Computed values

When VTi<sub>2</sub>MgO<sub>6</sub> (R3, #146) is calculated with r2SCAN+U, the rms displacement of Mg along c at 298 K is 0.072 Å, the root mean square atomic displacement (Mg, ⊥ c, 298 K) is 0.069 Å, the rms displacement of Ti along c at 298 K is 0.058 Å, the root mean square atomic displacement (Ti, ⊥ c, 298 K) is 0.061 Å, the rms displacement of V along c at 298 K is 0.061 Å and the root mean square atomic displacement (V, ⊥ c, 298 K) is 0.061 Å.
We ran r²SCAN on Cu<sub>2</sub>GeS<sub>3</sub> (Imm2, #44) and found that its root-mean-square displacement of sulfur atoms along a at 298 K is 0.094 Å, its u<sub>rms</sub>(S) along b at 298 K is 0.088 Å and its rms displacement of S along c at 298 K is 0.090 Å.
We ran r2SCAN+U on W<sub>3</sub>Ca<sub>2</sub>O<sub>8</sub> (Cm, #8) and found that its root-mean-square displacement of calcium atoms along a at 298 K is 0.071 Å, its u<sub>rms</sub>(Ca) along b at 298 K is 0.077 Å, its rms displacement of Ca along c at 298 K is 0.078 Å, its root-mean-square displacement of tungsten atoms along a at 298 K is 0.057 Å, its u<sub>rms</sub>(W) along b at 298 K is 0.054 Å and its rms displacement of W along c at 298 K is 0.051 Å.
We ran r²SCAN on β-PbTeO<sub>3</sub> and found that its rms displacement of Pb along c at 298 K is 0.112 Å, its root mean square atomic displacement (Pb, ⊥ c, 298 K) is 0.111 Å, its rms displacement of Te along c at 298 K is 0.094 Å, its root mean square atomic displacement (Te, ⊥ c, 298 K) is 0.092 Å, its rms displacement of O along c at 298 K is 0.125 Å and its root mean square atomic displacement (O, ⊥ c, 298 K) is 0.128 Å.
When GaInZnSeS<sub>3</sub> (P1, #1) is calculated with r²SCAN, the root-mean-square displacement of gallium atoms along a at 298 K is 0.109 Å, the u<sub>rms</sub>(Ga) along b at 298 K is 0.108 Å, the rms displacement of Ga along c at 298 K is 0.098 Å, the root-mean-square displacement of selenium atoms along a at 298 K is 0.105 Å, the u<sub>rms</sub>(Se) along b at 298 K is 0.100 Å and the rms displacement of Se along c at 298 K is 0.110 Å.
We ran r2SCAN+rVV10 on ZrP2Se6 (R3) and found that its rms displacement of Zr along c at 298 K is 0.127 Å, its root mean square atomic displacement (Zr, ⊥ c, 298 K) is 0.100 Å, its rms displacement of P along c at 298 K is 0.110 Å, its root mean square atomic displacement (P, ⊥ c, 298 K) is 0.103 Å, its rms displacement of Se along c at 298 K is 0.130 Å and its root mean square atomic displacement (Se, ⊥ c, 298 K) is 0.121 Å.
When GeTeSe (P1) is calculated with r2SCAN+rVV10, the root-mean-square displacement of selenium atoms along a at 298 K is 0.155 Å, the u<sub>rms</sub>(Se) along b at 298 K is 0.130 Å and the rms displacement of Se along c at 298 K is 0.154 Å.
When MnZn<sub>4</sub>Se<sub>4</sub>S (Imm2, #44) is calculated with r²SCAN, the root-mean-square displacement of zinc atoms along a at 298 K is 0.114 Å, the u<sub>rms</sub>(Zn) along b at 298 K is 0.113 Å, the rms displacement of Zn along c at 298 K is 0.117 Å, the root-mean-square displacement of manganese atoms along a at 298 K is 0.115 Å, the u<sub>rms</sub>(Mn) along b at 298 K is 0.116 Å and the rms displacement of Mn along c at 298 K is 0.112 Å.
We ran r²SCAN on WSrN<sub>3</sub> (P1, #1) and found that its root-mean-square displacement of strontium atoms along a at 298 K is 0.078 Å, its u<sub>rms</sub>(Sr) along b at 298 K is 0.089 Å, its rms displacement of Sr along c at 298 K is 0.085 Å, its root-mean-square displacement of tungsten atoms along a at 298 K is 0.053 Å, its u<sub>rms</sub>(W) along b at 298 K is 0.062 Å and its rms displacement of W along c at 298 K is 0.063 Å.
We ran r2SCAN+rVV10 on Mg<sub>4</sub>Te<sub>3</sub>S (Pmm2, #25) and found that its root-mean-square displacement of sulfur atoms along a at 298 K is 0.115 Å, its u<sub>rms</sub>(S) along b at 298 K is 0.117 Å and its rms displacement of S along c at 298 K is 0.122 Å.
When Nb<sub>3</sub>SeI<sub>3</sub>Br<sub>4</sub> (P3m1, #156) is calculated with r2SCAN+rVV10, the rms displacement of Nb along c at 298 K is 0.101 Å, the root mean square atomic displacement (Nb, ⊥ c, 298 K) is 0.083 Å, the rms displacement of Se along c at 298 K is 0.097 Å, the root mean square atomic displacement (Se, ⊥ c, 298 K) is 0.093 Å, the rms displacement of I along c at 298 K is 0.122 Å and the root mean square atomic displacement (I, ⊥ c, 298 K) is 0.096 Å.
When SnAg<sub>2</sub>BaSe<sub>2</sub>S<sub>2</sub> (C2, #5) is calculated with r2SCAN+rVV10, the root-mean-square displacement of silver atoms along a at 298 K is 0.166 Å, the u<sub>rms</sub>(Ag) along b at 298 K is 0.175 Å, the rms displacement of Ag along c at 298 K is 0.144 Å, the root-mean-square displacement of barium atoms along a at 298 K is 0.124 Å, the u<sub>rms</sub>(Ba) along b at 298 K is 0.120 Å and the rms displacement of Ba along c at 298 K is 0.132 Å.
When InPSeS<sub>3</sub> (P1, #1) is calculated with r2SCAN+rVV10, the root-mean-square displacement of selenium atoms along a at 298 K is 0.105 Å, the u<sub>rms</sub>(Se) along b at 298 K is 0.130 Å, the rms displacement of Se along c at 298 K is 0.149 Å, the root-mean-square displacement of sulfur atoms along a at 298 K is 0.121 Å, the u<sub>rms</sub>(S) along b at 298 K is 0.118 Å and the rms displacement of S along c at 298 K is 0.120 Å.
We ran r²SCAN on In<sub>2</sub>Ag<sub>2</sub>GeO<sub>6</sub> (C2/m, #12) and found that its root-mean-square displacement of germanium atoms along a at 298 K is 0.063 Å, its u<sub>rms</sub>(Ge) along b at 298 K is 0.065 Å, its rms displacement of Ge along c at 298 K is 0.082 Å, its root-mean-square displacement of oxygen atoms along a at 298 K is 0.080 Å, its u<sub>rms</sub>(O) along b at 298 K is 0.081 Å and its rms displacement of O along c at 298 K is 0.089 Å.
When V<sub>2</sub>OF<sub>5</sub> (P1, #1) is calculated with r2SCAN+U, the root-mean-square displacement of fluorine atoms along a at 298 K is 0.104 Å, the u<sub>rms</sub>(F) along b at 298 K is 0.105 Å and the rms displacement of F along c at 298 K is 0.108 Å.
When alpha-VNaO<sub>3</sub> is calculated with r²SCAN, the root-mean-square displacement of sodium atoms along a at 298 K is 0.141 Å, the u<sub>rms</sub>(Na) along b at 298 K is 0.131 Å, the rms displacement of Na along c at 298 K is 0.132 Å, the root-mean-square displacement of vanadium atoms along a at 298 K is 0.101 Å, the u<sub>rms</sub>(V) along b at 298 K is 0.117 Å and the rms displacement of V along c at 298 K is 0.087 Å.